PBEsol gives Hf₃Pb₂ in P4/mbm an average DOS within approximately ±0.2 eV of the Fermi level of 0.744 states/eV per atom, a Hill shear modulus of 50.15 GPa, an E_Hill of 131.0 GPa, an elastic tensor component C11 of 161.3 GPa, an elastic tensor component C12 of 102.3 GPa and an elastic tensor component C13 of 83.80 GPa.
optPBE-vdW gives MnGa₂ in P4/mmm an average DOS within approximately ±0.2 eV of the Fermi level of 0.457 states/eV per atom, an avg. Fermi velocity vF of 4.095 10⁵ m/s, a spin polarization around the Fermi energy of -8.91 %, a Hill shear modulus of 60.50 GPa, an E_Hill of 149.2 GPa and an elastic tensor component C11 of 205.5 GPa.
r²SCAN predicts that LiCoN in Pmn21 (+4.5% biaxial strain in the (010) plane) has an average DOS within approximately ±0.2 eV of the Fermi level of 0.576 states/eV per atom, an elastic strain energy of 22.56 meV per atom and an average in-plane stress (tensile positive) of 8.092 GPa.
HSE06 gives Au₂GaPb₂ in Cmc2₁ (ε_[100] = -1.5%, uniaxial) an average DOS within approximately ±0.2 eV of the Fermi level of 0.246 states/eV per atom.
HSE06 predicts that Ti₂Co₃NiSiGe₃ in P1 (ε_[100] = +1%, uniaxial) has an average DOS within approximately ±0.2 eV of the Fermi level of 0.417 states/eV per atom, an elastic strain energy of 1.103 meV per atom and a σ_uniaxial (tensile > 0) of 2.454 GPa.
HSE06 gives GaSb in Fm-3m an average DOS within approximately ±0.2 eV of the Fermi level of 0.508 states/eV per atom and an avg. Fermi velocity vF of 12.46 10⁵ m/s.
PBEsol gives RuMn₃Ag₂ in Pm an average DOS within approximately ±0.2 eV of the Fermi level of 1.051 states/eV per atom, a spin polarization around the Fermi energy of -6.47 % and a maximum site-projected spin moment of 3.514 μB.
PBEsol predicts that Co₄PtFe in Pmm2 has an average DOS within approximately ±0.2 eV of the Fermi level of 0.967 states/eV per atom, a spin polarization around the Fermi energy of -62.99 % and a maximum site-projected spin moment of 2.676 μB.